Computed values

[r²SCAN+U] Sr2CrNpO6 [I4/m]: net spin moment = 0.00 μB per atom